| Formula | System | Functional | Remark | Result |
|---|---|---|---|---|
| InN (10$\bar{1}$0) surface, otherwise clean | reaction Cl* + H* → HCl(g) (recombinative desorption) at two top atoms that face each other across a trough (In-Cl and N-H), 1.61 nm² surface cell | r2SCAN+rVV10 | not checked against measurements | reaction energy to the separated products 3.14 eV |
| dissociation of adsorbed cyclo[CH$_2$CH$_2$CH$_2$CH$_2$CH$_2$] into adsorbed cyclo[CH$_2$CH$_2$CH$_2$CH$_2$CH] and adsorbed H on the Al-terminated D023 ZrAl$_3$(110) slab | - | RPBE//rev-vdW-DF2 | not checked against measurements | surface reaction energy ΔE, each adsorbate in its own cell 0.44 eV |
| OH* → H* + O* on Si-terminated tetragonal WSi$_2$(112) with 14.5 O/nm² precoverage | surface cell area 1.24 nm² | rev-vdW-DF2 | not checked against measurements; the surface itself rearranges; the layer rearranges into a higher form than its reference, and a lower one may exist; the layer rearranges into a lower form than its reference; the layer has a lower arrangement that the search missed; may include a further rebuilding of the surface | surface reaction energy ΔE, each adsorbate in its own cell 0.00 eV |
| bare Cu2O(111) | reaction AlMe3 → AlMe2* + Me* (dissociative adsorption), 1.24 nm² cell | rev-vdW-DF2//r2SCAN+rVV10 | not checked against measurements; the reference surface relaxed to a lower form | reaction energy ΔE (separated reactants → product) -2.56 eV |
| C$_2$H$_2$* → 2 CH* reaction on the mixed aluminum/cobalt-terminated CoAl(110) carrying 4.4 CO nm⁻² | surface cell area 0.91 nm² | optB88-vdW//rev-vdW-DF2 | not checked against measurements | surface reaction energy ΔE, each adsorbate in its own cell 0.75 eV |
| mono-H-terminated Si(111), one H per top-layer Si | etch step (*Si)2SiI2 + I(g) → (*Si)SiI3 + *Si• (I• breaking the Si-Si back bond; once the site has reacted with 1 HI), 1.15 nm² surface cell | RPBE//r2SCAN+rVV10 | not checked against measurements; the path was followed in a higher electronic state; without the halogen atom's spin-orbit coupling | reaction energy relative to the separated reactants -0.08 eV |
| LiF (100) | ligand transfer F* + HCOOH → HCOO* + HF, which hands HCOO to a top Li atom (originally bonded to 5 F), 1.18 nm² surface cell | rev-vdW-DF2//r2SCAN+rVV10 | not checked against measurements; the ligand ends on another atom | reaction energy from the separated reactants to the separated products 0.63 eV |
| dissociation of adsorbed Al(CH$_2$CHCH$_2$)Cl$_2$ into Al(CH$_2$CHCH$_2$)Cl* and Cl* on Al-terminated NiAl(100) | - | optB88-vdW//rev-vdW-DF2 | this method puts whole depositions too far uphill | surface reaction energy ΔE, each adsorbate in its own cell -0.14 eV |